r²SCAN gives InSb3Te6 (space group R-3m) (temperature: 300, doping: 20) a complexity factor with 10²⁰ electrons per cm³ at 300 K of 0.6, a complexity factor with 10²⁰ holes per cm³ at 300 K of 10.2, a ratio of the best axis's peak power factor with holes at 300 K to the worst axis's at that doping of 2.1 and a two-signed Seebeck coefficient at 300 K of 0.0 μV/K.
r²SCAN gives SrCd2Sb2 (space group P-3m1) (temperature: 300, doping: 20) a complexity factor with 10²⁰ electrons per cm³ at 300 K of 1.8, a ratio of the best axis's peak power factor with electrons at 300 K to the worst axis's at that doping of 84.9, a complexity factor with 10²⁰ holes per cm³ at 300 K of 1.8, a ratio of the best axis's peak power factor with holes at 300 K to the worst axis's at that doping of 1.3 and a two-signed Seebeck coefficient at 300 K of 0.0 μV/K.
r²SCAN predicts that LiBiTe2 (space group R-3m) (temperature: 300, doping: 20) has a complexity factor with 10²⁰ electrons per cm³ at 300 K of 1.6, a ratio of the best axis's peak power factor with electrons at 300 K to the worst axis's at that doping of 271.3, a complexity factor with 10²⁰ holes per cm³ at 300 K of 2.7 and a ratio of the best axis's peak power factor with holes at 300 K to the worst axis's at that doping of 1.2.
r²SCAN predicts that Cu2GeSe2S (space group Cc) (temperature: 300, doping: 20) has a complexity factor with 10²⁰ electrons per cm³ at 300 K of 2.2, a ratio of the best axis's peak power factor with electrons at 300 K to the worst axis's at that doping of 1.4, a complexity factor with 10²⁰ holes per cm³ at 300 K of 3.4, a ratio of the best axis's peak power factor with holes at 300 K to the worst axis's at that doping of 7.7 and a two-signed Seebeck coefficient at 300 K of -7 μV/K.